Simulation summary

Task: estimate the r2SCAN+rVV10 result for ordered CdSn0.5Si0.5As2 (#82).
Answer: ΔEf -0.18 eV atom⁻¹

Task: estimate the r2SCAN result for a (031)-oriented surface of Y3Cu9Al2 (#71).
Answer: surface formation energy 1.49 J m⁻²

Task: estimate the r2SCAN result for Ag3ZrTe4 (#6).
Answer: V/N 28.8 Å³ per atom

Q: What does AFQMC on cohesion (with the RPA's size correction) give for ordered In0.5Ga0.5As0.5P0.5 (#160)?
A: The AFQMC cohesive energy is 3.348 eV atom⁻¹ and the ratio of the correlation contribution to the total cohesive energy is 49 %.

Task: estimate the r2SCAN result for K2Cu5Te5 (Cmcm).
Answer: ρ 5.53 g/cc, signed distance to the hull of all other phases (positive above) -3 meV per atom, atomisation energy per atom 3.15 eV atom⁻¹ and density of states at the Fermi level 0.19 per eV per atom

Task: estimate the HSE06 result for K2SeO4 (Pnma).
Answer: computed direct gap Eg^dir 5.99 eV

Q: What does r2SCAN give for Pr3Pd2Ge3 (#63) (spin polarisation off)?
A: The V/N is 23.3 Å³ per atom.

Task: estimate the r2SCAN+rVV10 result for Hg3Ga2Se6 (R3).
Answer: V/N 27.1 Å³ per atom